GeBr4 (P21/c), +4.5% biaxial strain in the (001) plane by LDA => energy relative to the unstrained cell 6.445 meV/atom, mean in-plane stress, positive in tension 0.632 GPa
Ge₂SiN₄ (R3m, no. 160), ε_biax = +4.5% in the (11-20) plane, all other strains zero by PBEsol => energy relative to the unstrained cell 69.80 meV/atom, mean in-plane stress, positive in tension 23.92 GPa
SnGeO₄ (Cmmm, no. 65), under +0.75% shear between [010] and [001] by PBEsol => energy relative to the unstrained cell 0.136 meV/atom, shear stress 0.516 GPa
WTe2, sheet, -1% biaxial strain in its plane by PET-OMAD-S (machine-learned potential) => energy relative to the unstrained cell 2.422 meV/atom, mean in-plane stress, positive in tension -1.139 N/m
Ti₄CuLiS₈ (F-43m, no. 216), uniaxial strain ∥ [111]: +1% by r2SCAN => energy relative to the unstrained cell 0.576 meV/atom, uniaxial stress, positive in tension 1.023 GPa
Cr3Si-type PtV₃, ε_biax = +3% in the (110) plane, all other strains zero by MEAM (force field) => energy relative to the unstrained cell 34.13 meV/atom, mean in-plane stress, positive in tension 12.02 GPa
W2SSe3 (C2/m), +4.5% shear strain between [010] and [100] by PET-OMat-S+D3(BJ) (machine-learned potential) => energy relative to the unstrained cell 1.984 meV/atom, shear stress 0.676 GPa
BN (boron nitride) (Fmm2, no. 42), (010) biaxial strain, ε = -0.75% by GFN1-xTB (tight binding) => energy relative to the unstrained cell 3.573 meV/atom, mean in-plane stress, positive in tension -8.377 GPa
GaInO₃ (R3c, no. 161), ε_biax = +3% in the (11-20) plane, all other strains zero by PW91 => energy relative to the unstrained cell 19.41 meV/atom, mean in-plane stress, positive in tension 8.174 GPa
VPbO₃ (P4mm, no. 99), (001) biaxial strain, ε = +2.25% by CHGNet 0.3.0 (machine-learned potential) (remark: doubtful: it relaxed to a cell whose proportions differ from the given one's by over 8%) => energy relative to the unstrained cell 5.863 meV/atom, mean in-plane stress, positive in tension 2.800 GPa
SnO (tin monoxide), ultrathin sheet, -2% in-plane biaxial strain by SevenNet-l3i5 (machine-learned potential) => energy relative to the unstrained cell 6.970 meV/atom, mean in-plane stress, positive in tension -1.535 N/m
4H-zinc sulfide, (0001) biaxial strain, ε = -2.25% by PBE+D3(BJ) => energy relative to the unstrained cell 8.710 meV/atom, mean in-plane stress, positive in tension -3.347 GPa
Ti₈Si₇Ge (P2/m, no. 10), uniaxial strain ∥ [100]: -2.4% by PET-OMAD-S (machine-learned potential) (remark: doubtful) => energy relative to the unstrained cell 0.967 meV/atom, uniaxial stress, positive in tension -0.774 GPa
NbV₂TiO₈ (Cmmm, no. 65), (100) biaxial strain, ε = +1.2% by MACE-MPA-0 (machine-learned potential) => energy relative to the unstrained cell 4.039 meV/atom, mean in-plane stress, positive in tension 4.740 GPa
SnSi₃CGe₃ (Cm, no. 8), [001] axis strained by +2.4%, remaining dimensions unchanged by PET-MAD-S 1.6 (machine-learned potential) => energy relative to the unstrained cell 5.961 meV/atom, uniaxial stress, positive in tension 3.934 GPa
In₄PAs₃ (Pmm2, no. 25), (001) biaxial strain, ε = +1.2% by PET-MAD-S 1.6 (machine-learned potential) => energy relative to the unstrained cell 1.693 meV/atom, mean in-plane stress, positive in tension 0.810 GPa
GaIn₃N₄ (Pm, no. 6), (001) biaxial strain, ε = +1% by PBEsol => energy relative to the unstrained cell 2.036 meV/atom, mean in-plane stress, positive in tension 2.370 GPa
CdSiSeTe₂ (R3m, no. 160), (0001) biaxial strain, ε = -3.6% by rVV10 (remark: doubtful) => energy relative to the unstrained cell 20.61 meV/atom
TaCuS₃ (Pnma, no. 62), (001) biaxial strain, ε = +1% by PBEsol => energy relative to the unstrained cell 1.283 meV/atom, mean in-plane stress, positive in tension 1.332 GPa
Al₄Cu₃NiTi₄ (Pm, no. 6), (001) biaxial strain, ε = -0.75% by PET-OMat-S (machine-learned potential) => energy relative to the unstrained cell 1.305 meV/atom, mean in-plane stress, positive in tension -1.960 GPa
Fe₄TiLaSi₄ (C2/m, no. 12), uniaxial strain ∥ [010]: +1.5% by PET-OMat-S (machine-learned potential) => energy relative to the unstrained cell 1.572 meV/atom, uniaxial stress, positive in tension 2.368 GPa
AlSbO₄ (aluminum antimonate) (P3₁21, no. 152), ε_biax = +3% in the (0001) plane, all other strains zero by PBE => energy relative to the unstrained cell 3.920 meV/atom, mean in-plane stress, positive in tension 1.332 GPa
Pb2SbVO6 (Pmm2), +1% uniaxial strain along [010], other dimensions held by SevenNet-0 (machine-learned potential) => energy relative to the unstrained cell 0.800 meV/atom, uniaxial stress, positive in tension 1.904 GPa
ideal beta-cristobalite silica, uniaxial strain ∥ [001]: +1.2% by PET-OMat-S (machine-learned potential) => energy relative to the unstrained cell 0.676 meV/atom, uniaxial stress, positive in tension 1.041 GPa